Calculated properties

GGA-PBEsol run on wurtzite GaN with Zn on 12.5% of the cation sites and compensating vacancies on 4.17% of the N sites, stress-free, one quasi-random Ga42Zn6N46 cell, uniform polarization reversal through the layered hexagonal structure (remark: the same calculation in r2SCAN+rVV10 missed its lab check; real films switch at far lower fields) finished: intrinsic coercive field from the path's steepest slope (forward) = 40.2 MV/cm, intrinsic coercive field from the path's steepest slope (backward) = 38.3 MV/cm
LDA run on Ce-alloyed polar Pca2₁ HfO2 with Ce on 6.25% of cation sites, (001) film, -2% biaxial strain, Hf30Ce2O64 SQS cell, homogeneous polarization switching via the tetragonal phase (remark: the same calculation in r2SCAN+rVV10 missed its lab check; real films switch at far lower fields) finished: intrinsic coercive field from the path's steepest slope (forward) = 15.8 MV/cm, intrinsic coercive field from the path's steepest slope (backward) = 15.3 MV/cm
GGA-PBEsol run on (Zn, Ti)-codoped w-GaN with Zn on 25% and Ti on 25% of cation sites, unstressed, one Ga24Zn12Ti12N48 SQS, uniform polarity inversion across the flat-layer hexagonal state (remark: the same calculation in r2SCAN+rVV10 missed its lab check; real films switch at far lower fields) finished: intrinsic coercive field from the path's steepest slope (forward) = 21.0 MV/cm, intrinsic coercive field from the path's steepest slope (backward) = 19.4 MV/cm
r²SCAN run on Ce-alloyed polar Pca2₁ Hf0.5Zr0.5O2 with Ce on 6.25% of cation sites, Hf15Zr15Ce2O64 SQS (one configuration), (001) film strained biaxially by -2%, collective polarization reversal with role reversal of polar and spacer layers (remark: the same calculation in r2SCAN+rVV10 missed its lab check; real films switch at far lower fields) finished: intrinsic coercive field from the path's steepest slope (forward) = 13.0 MV/cm, intrinsic coercive field from the path's steepest slope (backward) = 12.9 MV/cm
GGA-PBEsol run on Pca2₁ Hf0.5Zr0.5O2 with 6.25% Gd on cation sites, compensated by vacancies on 1.56% of O sites, (001) film, +1% biaxial strain, Hf15Zr15Gd2O63 SQS cell, homogeneous polarization switching via the tetragonal phase (remark: the same calculation in r2SCAN+rVV10 missed its lab check; the tetragonal structure is no minimum here, so the path may pass by others; real films switch at far lower fields) finished: intrinsic coercive field from the path's steepest slope (forward) = 10.0 MV/cm, intrinsic coercive field from the path's steepest slope (backward) = 8.2 MV/cm
r2SCAN+rVV10 run on wurtzite-type AlN with yttrium on 16.7% of the cation sites, filling adjoining basal planes sequentially, stress-free Al40Y8N48 supercell, coherent polarization reversal via the layered hexagonal structure (remark: this method missed its lab check; real films switch at far lower fields) finished: intrinsic coercive field from the path's steepest slope (forward) = 30.2 MV/cm, intrinsic coercive field from the path's steepest slope (backward) = 30.1 MV/cm
GGA-PBEsol run on wurtzite Al0.67Sc0.33N alloyed with B at 8.33% of the cation sites, -1% biaxially strained (0001) film, disorder represented by a single Al28Sc16B4N48 SQS, concerted polarization flip through the flat-layered hexagonal structure (remark: the same calculation in r2SCAN+rVV10 missed its lab check; real films switch at far lower fields) finished: intrinsic coercive field from the path's steepest slope (forward) = 18.9 MV/cm, intrinsic coercive field from the path's steepest slope (backward) = 34.1 MV/cm
r²SCAN run on wurtzite Al0.83Sc0.17N alloyed with Ga at 33.3% of the cation sites, unstressed, one Al24Ga16Sc8N48 SQS, uniform polarity inversion across the flat-layer hexagonal state (remark: the same calculation in r2SCAN+rVV10 missed its lab check; real films switch at far lower fields) finished: intrinsic coercive field from the path's steepest slope (forward) = 29.2 MV/cm, intrinsic coercive field from the path's steepest slope (backward) = 28.7 MV/cm
LDA run on polar orthorhombic (Pca21) Hf0.5Zr0.5O2 with In on 6.25% of the cation sites and Ta on 6.25% of the cation sites, stress-free, one quasi-random Hf14Zr14In2Ta2O64 cell, uniform polarization reversal with the polar and spacer layers swapping roles (remark: the same calculation in r2SCAN+rVV10 missed its lab check; another path to the same state is lower; real films switch at far lower fields) finished: intrinsic coercive field from the path's steepest slope (forward) = 18.8 MV/cm, intrinsic coercive field from the path's steepest slope (backward) = 18.5 MV/cm
r2SCAN+rVV10 run on Pca2₁ HfO2 with 6.25% Al on cation sites, compensated by vacancies on 1.56% of O sites, Hf30Al2O63 SQS (one configuration), (111) film strained biaxially by -2%, collective polarization reversal with role reversal of polar and spacer layers (remark: this method missed its lab check; the polar phase is strongly distorted; the saddle didn't fully converge; real films switch at far lower fields) finished: intrinsic coercive field from the path's steepest slope (forward) = 5.7 MV/cm, intrinsic coercive field from the path's steepest slope (backward) = 4.5 MV/cm
r2SCAN+rVV10 run on Ge-alloyed polar Pca2₁ ZrO2 with Ge on 6.25% of cation sites, (001) film, -3% biaxial strain, Zr30Ge2O64 SQS cell, homogeneous polarization switching via the tetragonal phase (remark: this method missed its lab check; real films switch at far lower fields) finished: intrinsic coercive field from the path's steepest slope (forward) = 9.2 MV/cm, intrinsic coercive field from the path's steepest slope (backward) = 9.6 MV/cm
GGA-PBEsol run on wurtzite Al0.83Sc0.17N alloyed with Ga at 16.7% of the cation sites, unstressed, one Al32Sc8Ga8N48 SQS, uniform polarity inversion across the flat-layer hexagonal state (remark: the same calculation in r2SCAN+rVV10 missed its lab check; real films switch at far lower fields) finished: intrinsic coercive field from the path's steepest slope (forward) = 21.4 MV/cm, intrinsic coercive field from the path's steepest slope (backward) = 21.2 MV/cm
r²SCAN run on (Zn, Si)-codoped w-AlN with Zn on 25% and Si on 25% of cation sites, unstressed, one Al24Zn12Si12N48 SQS, uniform polarity inversion across the flat-layer hexagonal state (remark: the same calculation in r2SCAN+rVV10 missed its lab check; real films switch at far lower fields) finished: intrinsic coercive field from the path's steepest slope (forward) = 47.4 MV/cm, intrinsic coercive field from the path's steepest slope (backward) = 45.5 MV/cm
GGA-PBEsol run on wurtzite Al0.75Sc0.25N with B on 12.5% of the cation sites, stress-free, one quasi-random Al30Sc12B6N48 cell, uniform polarization reversal through the layered hexagonal structure (remark: the same calculation in r2SCAN+rVV10 missed its lab check; real films switch at far lower fields) finished: intrinsic coercive field from the path's steepest slope (forward) = 15.7 MV/cm, intrinsic coercive field from the path's steepest slope (backward) = 18.1 MV/cm
r2SCAN+rVV10 run on polar orthorhombic (Pca21) HfO2 with Co on 3.12% of the cation sites and compensating vacancies on 1.56% of the O sites, stress-free, one quasi-random Hf31CoO63 cell, uniform polarization reversal through the tetragonal structure (remark: this method missed its lab check; real films switch at far lower fields) finished: intrinsic coercive field from the path's steepest slope (forward) = 16.3 MV/cm, intrinsic coercive field from the path's steepest slope (backward) = 14.3 MV/cm
LDA run on Pca21-phase Hf0.5Zr0.5O2 doped with 6.25% Gd and 6.25% Sc (cation-site basis) and containing 3.12% compensating O vacancies (O-site basis), zero stress, one Hf14Zr14Gd2Sc2O62 SQS supercell, coherent switching, oxygen moving across the cation planes, Pbcm pathway (remark: the same calculation in r2SCAN+rVV10 missed its lab check; the polar phase is strongly distorted; real films switch at far lower fields) finished: intrinsic coercive field from the path's steepest slope (forward) = 17.3 MV/cm, intrinsic coercive field from the path's steepest slope (backward) = 23.1 MV/cm
r2SCAN+rVV10 run on polar orthorhombic (Pca21) HfO2 with Ca on 3.12% of the cation sites and compensating vacancies on 1.56% of the O sites, (111) film at +3% biaxial strain, one quasi-random Hf31CaO63 cell, uniform polarization reversal through the tetragonal structure (remark: this method missed its lab check; the tetragonal structure is no minimum here, so the path may pass by others; real films switch at far lower fields) finished: intrinsic coercive field from the path's steepest slope (forward) = 8.5 MV/cm, intrinsic coercive field from the path's steepest slope (backward) = 11.4 MV/cm
LDA run on polar orthorhombic (Pca21) HfO2 with Al on 6.25% of the cation sites and F on 3.12% of the anion sites, stress-free, one quasi-random Hf30Al2O62F2 cell, uniform polarization reversal with the polar and spacer layers swapping roles (remark: the same calculation in r2SCAN+rVV10 missed its lab check; real films switch at far lower fields) finished: intrinsic coercive field from the path's steepest slope (forward) = 18.1 MV/cm, intrinsic coercive field from the path's steepest slope (backward) = 13.6 MV/cm
r2SCAN+rVV10 run on (Li, In)-codoped w-ZnO with Li on 8.33% and In on 8.33% of cation sites, unstressed, one Zn40Li4In4O48 SQS, uniform polarity inversion across the flat-layer hexagonal state (remark: this method missed its lab check; real films switch at far lower fields) finished: intrinsic coercive field from the path's steepest slope (forward) = 11.1 MV/cm, intrinsic coercive field from the path's steepest slope (backward) = 10.1 MV/cm
GGA-PBEsol run on Pca2₁ ZrO2 with 3.12% Co on cation sites, compensated by vacancies on 1.56% of O sites, zero stress, single Zr31CoO63 SQS cell, homogeneous polarization switching with polar and spacer layers interchanged (remark: the same calculation in r2SCAN+rVV10 missed its lab check; real films switch at far lower fields) finished: intrinsic coercive field from the path's steepest slope (forward) = 8.9 MV/cm, intrinsic coercive field from the path's steepest slope (backward) = 6.7 MV/cm
LDA run on Pca21-phase Hf0.5Zr0.5O2 doped with 6.25% Al and 3.12% Si (cation-site basis) and containing 1.56% compensating O vacancies (O-site basis), zero stress, single Zr15Hf14Al2SiO63 SQS cell, homogeneous polarization switching with polar and spacer layers interchanged (remark: the same calculation in r2SCAN+rVV10 missed its lab check; the polar phase is strongly distorted; real films switch at far lower fields) finished: intrinsic coercive field from the path's steepest slope (forward) = 6.5 MV/cm, intrinsic coercive field from the path's steepest slope (backward) = 3.2 MV/cm
r²SCAN run on Pca2₁ HfO2 with 3.12% Ba on cation sites, compensated by vacancies on 1.56% of O sites, Hf31BaO63 SQS (one configuration), (111) film strained biaxially by 0%, collective polarization reversal with role reversal of polar and spacer layers (remark: the same calculation in r2SCAN+rVV10 missed its lab check; another path to the same state is lower; real films switch at far lower fields) finished: intrinsic coercive field from the path's steepest slope (forward) = 12.6 MV/cm, intrinsic coercive field from the path's steepest slope (backward) = 9.3 MV/cm
r²SCAN run on polar orthorhombic (Pca21) HfO2 with Y on 6.25% of the cation sites, Sc on 6.25% of the cation sites and compensating vacancies on 3.12% of the O sites, stress-free, one quasi-random Hf28Y2Sc2O62 cell, uniform polarization reversal with oxygen crossing the cation planes, through Pbcm (remark: the same calculation in r2SCAN+rVV10 missed its lab check; real films switch at far lower fields) finished: intrinsic coercive field from the path's steepest slope (forward) = 21.2 MV/cm, intrinsic coercive field from the path's steepest slope (backward) = 23.2 MV/cm
r2SCAN+rVV10 run on Pca2₁ Hf0.5Zr0.5O2 with 6.25% Co on cation sites, compensated by vacancies on 3.12% of O sites, no applied stress, one quasirandom Hf15Zr15Co2O62 supercell, single-domain homogeneous reversal by way of the T phase (P4_2/nmc) (remark: this method missed its lab check; the tetragonal structure is distorted; real films switch at far lower fields) finished: intrinsic coercive field from the path's steepest slope (forward) = 11.5 MV/cm, intrinsic coercive field from the path's steepest slope (backward) = 9.2 MV/cm